Simulation summary

RPBE//rev-vdW-DF2 gives CH$_2$CH* dissociation to CH$_2$C* + H* at the (110) surface of molybdenum (remark: not checked against measurements) a reaction energy E$_{rxn}$, non-interacting separate adsorbates of -0.21 eV.
r²SCAN+rVV10 predicts that HNMe2 adsorbed on bare β-Si3N4(0001) (adsorbed without dissociation, 0.67/nm²) (remark: the surface is metastable, as it has a lower form) has an energy cost of deforming the surface to its adsorbed geometry of 0.47 eV, an adsorbate deformation energy of 0.13 eV, an interaction energy of the strained adsorbate and surface in the distortion/interaction analysis of -3.60 eV and a non-local dispersion part of the adsorption energy of -0.29 eV.
r²SCAN+rVV10 predicts that one HF molecule in SiO$_2$ glass (most favorable site in one cell, center to nearest glass atom 2.58 Å before insertion, shortest contact after insertion 1.67 Å for H–O) (remark: not checked against measurements; a learned potential made the glass) has an E(host + dissolved gas) − E(host) − E(free gas) of -0.48 eV and an E$_{sol}$(with ZPE) − E$_{sol}$(without ZPE) of 0.07 eV.
r²SCAN+rVV10 gives a surface Zr atom (bonded to 6 O, and to C of the adsorbate; 1.4 Å below the adsorbate-free surface's top heavy atom) beside intact adsorbed Ru(EtCp)2 on bare monoclinic-phase ZrO$_2$ ($\bar{1}$11) substrate (coverage 0.75 × 10¹⁴ cm⁻²) a minimum Zr–O bond length of 2.08 Å, a largest bonded Zr–O distance of 2.17 Å and an interatomic distance of the Zr-C bond (substrate to adsorbate) of 2.80 Å.
PBEsol predicts that Ni at the Σ5 (210)[001] symmetric tilt grain boundary in fcc Rh (substituting for Rh, 3.1 solute atoms per nm²) (remark: the functionals differ on the solute's moment) has a local magnetic moment on the Ni solute of 0.00 μB.
harmonic transition-state theory on optB88-vdW//rev-vdW-DF2 gives the reaction WOCl4* + Si* → WOCl3* + SiCl* on Si-terminated tetragonal WSi2(112) (remark: the same calculation in rev-vdW-DF2 missed its lab check on barriers; the saddle has no imaginary mode on a rigid slab; the barrier may be far too high, as the path may not begin at the reactant's lowest pose) a log10 k$_{fwd}$ (s⁻¹ per site, unit coverages) at 200 °C of 6.1, a log10 k$_{fwd}$ (s⁻¹ per site, unit coverages) at 300 °C of 7.1 and a log10 k$_{fwd}$ (s⁻¹ per site, unit coverages) at 400 °C of 7.9.
r²SCAN gives an N vacancy in a stack of monoclinic ZrO2(010) between TiN(001) electrodes with 5.5 more O per nm² (electrode site coordinated to 6 Ti, 4.3 Å in from interface 1, density per area 9.2×10¹³ cm⁻²) (remark: one site in one model) a closest Ti-Ti approach across the vacancy of 3.01 Å.
r²SCAN gives an O atom (bonded to 3 Ga; to 3 Ga and 1 Zn without the defect; 3.98 Å from the defect) at an O vacancy holding one H (charge -1; as H on metal; the missing O was bonded to 3 Ga; nearest metals Ga at 1.8 Å, Ga at 2.0 Å, Ga at 2.3 Å, In at 2.8 Å and Ga at 2.9 Å) in amorphous In-Ga-Zn oxide (In:Ga:Zn = 1:4:1) (remark: not checked against measurements; a learned potential made the glass; metals trap two of the electrons, and in HSE06 such forms are almost never as stable as charge +1; includes a lasting rearrangement of the glass; without the cell's charged background, about 0.2 eV higher per unit of positive charge; with the core hole its sign may differ) an initial-state chemical shift of the O 1s binding energy from its mean in the defect-free film of 0.36 eV and a defect-induced initial-state shift in the O 1s binding energy of the same atom of -0.38 eV.
ωB97M-V/SMD//B3LYP-D4 predicts that the intermediate in the aqueous cleavage of the Si-Br bond of SiH3-Br by water (3 further explicit waters, in pure water, associative path; at this point: adduct) has a bond order (Wiberg) of the Si–Br linkage to the departing fragment of 0.43, a partial charge on the central Si from IAO population analysis of 0.87 e, an intrinsic atomic orbital (IAO) charge of the departing bromine of -0.69 e and a bond order (Wiberg) of the new Si–O linkage of 0.44.
r²SCAN gives an O atom (neighbours Ga at 1.85 Å (which has 5 O), In at 2.09 Å (5 O), In at 2.18 Å (6 O); 3.73 Å from the defect) at an O vacancy (charge +1; the missing O was bonded to 3 In; nearest metals In at 2.0 Å, In at 2.1 Å, In at 2.5 Å, Ga at 3.4 Å and In at 3.4 Å) in a-In-Ga-O (cation ratio In:Ga = 1:1) (remark: not checked against measurements; a learned potential made the glass; this form is never the stable one in HSE06) a ¹⁷O isotropic hyperfine coupling constant of -33.5 MHz, a principal ¹⁷O HFCC (smallest in magnitude) of -24.9 MHz, a ¹⁷O hyperfine tensor eigenvalue of second-largest magnitude of -25.1 MHz and a largest-magnitude principal component of the oxygen-17 hyperfine interaction of -50.5 MHz.
r²SCAN-D4/SMD//B3LYP-D4 gives the aqueous cleavage of the Si-H bond of Si(GeH3)3-H (a cluster model of SiGe) by HF (3 further explicit waters, etchant at 1 mol/L, associative path) (remark: this method missed its lab check; the change with temperature is unreliable) a common logarithm of the transition-state theory (TST) rate per bond per second in 1 molar etchant at 80 °C of -0.6.
ωB97M-V//r²SCAN+rVV10 gives CF2 adsorbed on bare InP(110) (coverage 0.68 per nm², intact) (remark: the same calculation in r2SCAN+rVV10 missed its lab check; a bond of the surface opens) an adsorption energy (negative if bound) of -1.11 eV.
HSE06 on r²SCAN geometries predicts that an O atom (bonded to 2 Ga and 1 Zn; 3.50 Å from the defect) at interstitial H (charge +1; as a hydroxyl; nearest metals Ga at 2.5 Å, Zn at 2.6 Å, Ga at 2.8 Å, Ga at 3.4 Å and Zn at 3.5 Å) in a-Ga-Zn-O (cation ratio Ga:Zn = 5:1) (remark: such values missed their lab check; a learned potential made the glass; includes a lasting rearrangement of the glass) has a NQCC C_Q for ¹⁷O of -5.07 MHz.
PBEsol gives the Σ5 (210)[001] symmetric tilt grain boundary in fcc Ir (30-site bicrystal, 3.9 Å wide at its narrowest, GBs every 13 Å, 450 eV basis cutoff, strained along the GB normal at 0 K with lateral lattice constants fixed, ε = 0 at the pristine bicrystal length, positive = tensile) (remark: a rearranged structure's, as it has already given way in part) a σ$_n$ at ε = 9% of 34.2 GPa and a σ$_n$ at ε = 9.75% of 35.9 GPa.
r²SCAN+rVV10 gives wurtzite-structure AlN containing 4.17 at.% magnesium and 4.17 at.% titanium relative to total cations (0 GPa, Al$_{44}$Mg$_2$Ti$_2$N$_{48}$ quasirandom supercell, single configuration) (remark: not checked against measurements) a lattice parameter a of 3.124 Å and a unit-cell edge c of 4.980 Å.
r²SCAN+rVV10 predicts that an unsupported (101) nanosheet comprising 3 cationic layers of m-HfO$_2$ (P21/c) (unpassivated) (remark: not checked against measurements; the film left that phase as it relaxed, and what it became depends on the search) has a mean cation–O bond length for 2-coordinate O at the surface of 1.96 Å, an average Bader charge of 2-fold coordinated surface O of -1.24 e, a mean cation–O bond length for 3-coordinate O at the surface of 2.13 Å and an average Bader charge of 3-fold coordinated surface O of -1.34 e.
ωB97M-V without VV10//ωB97X-D3(BJ) gives gaseous Si(vinyl)Cl2 (name: dichloro(vinyl)silicon) (remark: not checked against measurements) a mean static electronic polarizability volume α′ of 12.3 Å^3.
rev-vdW-DF2 on r²SCAN+rVV10 geometries gives one Na atom on free-standing monolayer 1H-WSe2 with one Se vacancy in the upper face (remark: not checked against measurements) an energy barrier for penetration through the sheet from above, measured from the landing site of 6.15 eV and a through-sheet diffusion barrier from below, starting at the landing site of 5.57 eV.
r²SCAN+rVV10//rev-vdW-DF2 gives SiBr3Cl adsorbed on Si-terminated Mo3Si(110) (remark: the same calculation in rev-vdW-DF2 missed its lab check on binding energies) a harmonic Gibbs free energy of adsorption at 10 Pa and 200 °C of 0.65 eV, a harmonic Gibbs free energy of adsorption at 10 Pa and 300 °C of 0.90 eV and a harmonic Gibbs free energy of adsorption at 10 Pa and 400 °C of 1.16 eV.
r²SCAN ΔSCF gives an O atom (neighbours Ga at 1.82 Å (which has 4 O), Ga at 1.85 Å (5 O), Zn at 2.10 Å (5 O); 3.34 Å from the defect) at an O vacancy holding one H (charge +1; as H on metal; the missing O was bonded to 2 In and 2 Zn; nearest metals In at 2.1 Å, In at 2.3 Å, Zn at 2.5 Å, Zn at 3.1 Å and In at 3.7 Å) in amorphous InGaZnO_x (In/Ga/Zn molar ratio 2/1/2) (remark: not checked against measurements; a learned potential made the glass; without the cell's charged background, about 0.2 eV higher per unit of positive charge) a core-electron binding energy shift ΔCEBE of O 1s from the O mean in the defect-free film of -0.17 eV.
optB88-vdW//rev-vdW-DF2 predicts that the step in which surface-bound Al(N(CH$_3$)$_2$)3 and Ti(CH$_3$)Cl$_3$ react to leave Al(N(CH$_3$)$_2$)3Cl and Ti(CH$_3$)Cl$_2$ bound to the aluminum-terminated (110) face of gamma-TiAl (remark: the same calculation in rev-vdW-DF2 missed its lab check) has a reaction barrier referenced to the separately adsorbed reactants of 1.08 eV.
r²SCAN+rVV10 gives t-phase HfO$_2$ (P42/nmc) with 6.25% Sc (cation-site basis) and 1.56% compensating O vacancies (O-site basis) (ε$_{xx}$ = ε$_{yy}$ = -2% referred to the polar phase's (111) plane, this phase's own lowest-energy orientation, one SQS realization, Hf$_{30}$Sc$_2$O$_{63}$) (remark: the tetragonal cell is distorted, and is tetragonal only on average) a Sc effective coordination number of 6.2, an average bond distance of Sc to its bonded neighbors of 2.154 Å, a Hf effective coordination number of 6.5, an average bond distance of Hf to its bonded neighbors of 2.127 Å, an O effective coordination number of 3.3 and an average bond distance of O to its bonded neighbors of 2.129 Å.
ωB97X-D3(BJ) gives gaseous Ge(OH)⁺ (singlet, cation of: hydroxogermanium) a charge on the Ge atom from Hirshfeld population analysis (HPA) of 0.97 e and a Hirshfeld partial charge of the OH fragment of 0.03 e.
PBE0-D3(BJ) on r²SCAN+rVV10 geometries gives the reaction Zn-O + H2O → Zn-OH + H-O of one molecule with one Zn-O bond in Zn$_2$SiO$_4$ glass (one typical site with d(Zn–O) = 1.9 Å, CN(attacked Zn) = 4 O, CN(leaving O) = 1 Si + 2 Zn, angles at O = 113° and 119° to this bond) (remark: not checked against measurements; a learned potential made the glass; other bonds change too; the search is unsure in glasses with a metal; includes a lasting rearrangement of the glass) a pre-reactive complex energy relative to the separated reactants (free molecule and empty glass) of 0.04 eV.
r²SCAN+rVV10 gives Pr-substituted m-phase ZrO$_2$ (P21/c) with a Pr cation fraction of 6.25% and a compensating O-vacancy fraction of 1.56% (0 GPa, Zr$_{30}$Pr$_2$O$_{63}$ quasirandom supercell, single configuration) (remark: not checked against measurements) a polycrystalline bulk modulus in the Hill approximation of 152 GPa and an isotropic aggregate shear modulus, (G$_V$ + G$_R$)/2 of 87 GPa.
HSE06 gives 50% Zr-substituted polar orthorhombic HfO$_2$ (Pca21) with layer-by-layer dopant filling of adjacent cation planes normal to a (Hf$_{16}$Zr$_{16}$O$_{64}$ supercell, zero stress) (remark: not checked against measurements) a mean optical dielectric constant of 4.56.
HSE06 gives interstitial Sc (Sc$_{i}$) in diamond cubic Si (space group No. 227) (charge +1, spin 1, about C3v symmetry, nucleus: Si with 4 Si at 2.32 to 2.35 Å, 4.83 Å from the atom with the most spin, mean of 3 alike) (remark: the ground state is unsure; the isotropic part lacks core polarization) a smallest-magnitude principal value of the ²⁹Si hyperfine tensor of -8.60 MHz, an intermediate-magnitude principal value of the ²⁹Si hyperfine tensor of -9.19 MHz and a ²⁹Si principal hyperfine coupling constant of largest magnitude of -9.39 MHz.
binary-encounter-Bethe (BEB) theory on Hartree-Fock orbitals with an ωB97M-V threshold gives gaseous GeHEt (name: ethylhydridogermanium) (remark: not checked against measurements) a total ionisation cross section σ$_{ion}$ for 70 eV electrons of 9.98 Å², a total ionisation cross section σ$_{ion}$ for 100 eV electrons of 9.38 Å², a total ionisation cross section σ$_{ion}$ for 200 eV electrons of 7.08 Å², a total ionisation cross section σ$_{ion}$ for 500 eV electrons of 3.99 Å² and a total ionisation cross section σ$_{ion}$ for 1000 eV electrons of 2.38 Å².
transition-state theory on rev-vdW-DF2//r²SCAN+rVV10 gives the reaction OH* + H2 → H* + H2O on amorphous RuO$_2$ film on Ru(0001) bearing 3.8 OH/nm² (model of the native oxide on Ru) (at a gas pressure of 10 Pa, in a 1.57 nm² simulation cell) (remark: r2SCAN+rVV10 missed its lab check on barriers; its electronic state is in doubt; one patch of a glass that a learned potential made) a lg(r$_{net}$ / s⁻¹) per site, competing pathways excluded, T = 150 °C of -3.4, a lg(r$_{net}$ / s⁻¹) per site, competing pathways excluded, T = 250 °C of -2.3, a lg(r$_{net}$ / s⁻¹) per site, competing pathways excluded, T = 350 °C of -1.6 and a lg(r$_{net}$ / s⁻¹) per site, competing pathways excluded, T = 450 °C of -1.1.
scalar-relativistic r²SCAN predicts that an isolated pair of neutral Nb and Bi atoms (lowest electronic state found, classical scattering by the repulsive part of the potential, Nb striking Bi at rest, by laboratory energy) (remark: not checked against measurements) has an elastic stopping cross section at 144 eV of 364 eV Å², an elastic stopping cross section at 433 eV of 690 eV Å², an elastic stopping cross section at 1445 eV of 1300 eV Å² and an elastic stopping cross section at 4334 eV of 2160 eV Å².
harmonic transition-state theory on RPBE//rev-vdW-DF2 gives the reaction Al(MeCp)(CH3)* → Al(MeCp)* + CH3* on Al/Sc-terminated Al3Sc(111) a log₁₀ of the forward rate constant k$_f$ (s⁻¹) at 200 °C of 6.9, a log₁₀ of the forward rate constant k$_f$ (s⁻¹) at 300 °C of 8.0, a log₁₀ of the forward rate constant k$_f$ (s⁻¹) at 400 °C of 8.7 and a log10 of the reverse reaction rate per site in s⁻¹ at unit coverages and 300 °C of 3.9.
ωB97X-D3(BJ) gives gaseous HfCpH⁻ (doublet, anion of: (cyclopentadienyl)hydridohafnium) a shortest center-to-ligand Hf-C distance of 2.472 Å, a center-to-ligand d$_{max}$(Hf–C) of 2.603 Å, a Hf(center)–H(ligand) distance of 1.926 Å and a Cnt–Hf–H angle (Cnt = cyclopentadienyl centroid) of 175 °.